[HSE] rhombohedral ordered In0.75Ga0.25Te in R-3m (remark: doubtful: it includes the strain energy of another functional's geometry): energy of formation = -0.32 eV/atom
[PET-OMat-S (machine-learned potential)] In4AlBP4As2 in P1: longitudinal speed of sound in a polycrystal = 4.990 km/s, transverse speed of sound in a polycrystal = 2.813 km/s, elastic Debye temperature = 326.5 K
[HSE12+SOC] orthorhombic Rb2MgClBr3 in Immm (remark: doubtful): hole mass (harmonic mean over directions) = 2.466 m_e
[TASK] tetragonal uranium iridium silicide (UIr2Si2) in P4/nmm, (100)-oriented surface, 4.1 Å film (remark: not the ground state): net moment = 0.45 μB/atom
[r²SCAN] YScN2 in C2, C substituting for N (site 1 of 3), 1 in 24: lattice constant a = 5.785 Å, lattice constant b = 10.00 Å, lattice constant c = 5.777 Å, mean distance from the doped site to its 6 nearest neighbours = 2.381 Å, change in volume per atom = 0.464 %
[GGA-PBEsol] Ti4AuIn3 in P4/mmm, (110) surface, 8.3 Å film: calculated band gap = 0.00 eV
[r²SCAN] YBiNb2O8 in I-4: volume = 12.9 Å³/atom
[HSE03] orthorhombic Nb5Sn intermetallic in Cmmm, (100)-oriented surface, 9.2 Å film (remark: doubtful: it includes the strain energy of another functional's geometry): surface energy = 2.17 J/m2
[SevenNet-l3i5 (machine-learned potential)] tetragonal cadmium tin selenide (Cd3SnSe4) in I-42m, Tl-for-Sn substitution (Tl_Sn), 1 in 4: substitution energy = -0.12 eV
[HSE] Cd7S2Se3Te2 in Cm, Bi substituting for Te (site 1 of 2), 1 in 6: calculated gap between filled and empty levels = 0.000 eV
[v2-sregTM] rhombohedral BaSrPdAl intermetallic in R3m: density of states within about 0.2 eV of the Fermi level = 0.992 states/eV per atom, mean Fermi velocity = 3.027 10⁵ m/s
[HSE] ZrRhGa in P-62m, (10-10) surface, 18.7 Å film: density of states within about 0.2 eV of the Fermi level = 0.474 states/eV per atom
[r2SCAN+SOC] tetragonal W2Mo intermetallic in I4/mmm: density of states within about 0.2 eV of the Fermi level = 0.435 states/eV per atom, mean Fermi velocity = 7.279 10⁵ m/s
[r2SCAN+rVV10+SOC] NbSe2 in P63/mmc, Al substituting for Nb (site 1 of 2), 1 in 12 (remark: doubtful: it includes the strain energy of another functional's geometry): substitution energy = 1.18 eV
[r2SCAN+rVV10] arsenopyrite-type FeAsSe, (001)-oriented surface, 10.8 Å film: ionization energy = 5.19 eV
[GGA-PBEsol] MgZn3STe3 in Amm2: calculated widest gap near the Fermi level = 0.416 eV, calculated gap between filled and empty levels = 0.416 eV
[GGA-PBEsol] Co2B in I4/mcm, V substituting for Co, 25% V: density of states within about 0.4 eV of the Fermi level = 0.946 states/eV per atom, spin polarisation near the Fermi level = -13.78 %, net spin moment of the cell = 2.131 μB, largest spin moment on one atom = 0.788 μB
[BLYP] tetragonal potassium silver selenide (KAgSe) in P4/nmm, (100)-oriented surface, 17.8 Å film: electron affinity = 2.91 eV
[SevenNet-0 (machine-learned potential)] Bi3SbO2S4 in Cm: highest zone-centre vibration of the computed cell = 553.8 cm⁻¹, energy of mixing from Bi2OS2 and Sb2OS2 in the C2/m structure = 22.94 meV/atom
[GGA-PBEsol] orthorhombic hafnium tungsten titanium oxide (Hf2WTiO8) in Cmm2: density of states within about 0.4 eV of the Fermi level = 0.369 states/eV per atom, spin polarisation near the Fermi level = 50.74 %, shear modulus (Hill average) = 96.97 GPa, Young's modulus (Hill average) = 255.4 GPa, largest spin moment on one atom = 0.704 μB, Poisson's ratio (Hill average) = 0.317
[PET-OMAD-S (machine-learned potential)] Y5AuTe4 in I4/m: shear modulus (Hill average) = 27.92 GPa, Young's modulus (Hill average) = 72.66 GPa, elastic constant C11 = 125.7 GPa, elastic constant C12 = 34.23 GPa, elastic constant C13 = 17.34 GPa, elastic constant C33 = 160.5 GPa
[r2SCAN+SOC] tetragonal YHf4Ru5 intermetallic in P4/mmm, (101)-oriented surface, 12.7 Å film (remark: doubtful: it includes the strain energy of another functional's geometry): surface energy = 2.69 J/m2
[BEEF-vdW] monoclinic calcium tin oxide (Ca2Sn3O8) in C2/m, Ta-for-Sn substitution (Ta_Sn) (site 1 of 2), 1 in 6 (remark: doubtful: it includes the strain energy of another functional's geometry): substitution energy = -2.70 eV
[r2SCAN+SOC] tetragonal scandium rhodium platinum boride (ScRh2PtB) in P4/mmm: density of states within about 0.4 eV of the Fermi level = 0.145 states/eV per atom
[N12] BaMg2 in P63/mmc, (10-10) surface, 17.0 Å film: density of states within about 0.2 eV of the Fermi level = 0.907 states/eV per atom
[vdW-DF3-opt1] tetragonal ZrTa5Nb4 intermetallic in P4/mmm, (101)-oriented surface, 9.7 Å film (remark: doubtful: it includes the strain energy of another functional's geometry): surface energy = 2.54 J/m2
[r²SCAN] Rh3Cu7 in C2/m, (110) surface, 14.1 Å film: mean distance to the nearest neighbour = 2.525 Å, distance between the film's outermost nuclei = 13.14 Å, shortest distance between two atoms = 2.473 Å
[r²SCAN] tetragonal ordered BaZr0.5Ti0.5O3 in P4mm, neutral vacancy on the Ba sublattice (V_Ba), 30-atom cell: net spin moment of the cell = 2 μB, largest spin moment on one atom = 0.208 μB
[PET-OMAD-S (machine-learned potential)] Y2HfN3 in I4/mmm, (001) surface, 14.1 Å film: surface energy = 0.96 J/m2
[r²SCAN] Zn2In2O5 in R3m: energy of formation = -1.66 eV/atom
[GGA-PBEsol] tetragonal MgPdAu6 intermetallic in I4/mmm, (100)-oriented surface, 4.0 Å film: work function = 5.03 eV
[TM] orthorhombic potassium indium sulfide (KInS) in Cmcm, As-for-S substitution (As_S), 1 in 12 (remark: doubtful: it includes the strain energy of another functional's geometry): substitution energy = 2.07 eV